Computed values

With r2SCAN meta-GGA, we obtain for the (010) surface of KMoO3 [Cmcm] a surface formation energy of 0.20 J/m2.
Calculations on the (102) surface of CdZn2BeTe4 [I-42m] (slab: large) with the study of adsorption in HSE06+D4 (starting from r2SCAN+rVV10's structures) yield an adsorption energy E_ads of CO calculated using HSE06 with the D4 dispersion correction of -0.83 eV.
Calculations on orthorhombic Nb2CaO4 [Cmcm] with r2SCAN meta-GGA yield a bulk elastic modulus of 188 GPa.
With HSE06 hybrid DFT, we obtain for a neutral O vacancy in Cs2TiW2TeO12 [C2/m] (O-rich) an energy of formation of 1.57 eV.
Calculations on monoclinic InBi2Y5S12(11-1) [C2/c] with r2SCAN meta-GGA yield an ionization potential (IP) of 6.01 eV.
Calculations on triclinic GaMg11Se8S4 [P1] with HSEsol yield a theoretical fundamental gap including spin–orbit effects of 1.72 eV, a ρ of 3.08 g/cm3 and an E_hull (compound itself excluded from the hull) of 89 meV atom⁻¹.
Calculations on trigonal YLiTe2(10-12) [P-3m1] with r2SCAN meta-GGA yield a surface formation energy of 0.38 J/m2.
With HSE06 hybrid DFT, we obtain for tetragonal Zn2Ge3As2Te [P-4m2] a theoretical Eg (direct) of 0.23 eV.
Calculations on triclinic Zr12Li23N23 [P1] with r2SCAN meta-GGA yield a theoretical electronic band gap of 0.99 eV.
With r2SCAN meta-GGA, we obtain for the (100) surface of NdNiGe3 [I4mm] (no spin) a surface formation energy of 0.85 J/m2.
With r2SCAN meta-GGA, we obtain for rhombohedral W6SrO12(10-11) [R-3] a non-dissociative H2 adsorption energy with the r2SCAN functional of -0.22 eV.
Calculations on hexagonal Mo2GeN [P6_3/mmc] with r2SCAN meta-GGA yield a cell volume per atom of 12.8 Å3/atom.
Calculations on the (123) surface of LiMgMn2Te4 [I-4] with r2SCAN meta-GGA yield a surface formation energy of 0.37 J/m2.
With HSE06 hybrid DFT, we obtain for K2TiO2(O2) [Cc] a theoretical electronic band gap of 4.74 eV.
With r2SCAN meta-GGA, we obtain for cubic AlSc3 [Pm-3m] an enthalpy of formation of -0.26 eV/atom.
Calculations on trigonal Zr3C2 [P-3m1] with r2SCAN+rVV10 yield a bulk elastic modulus of 150 GPa.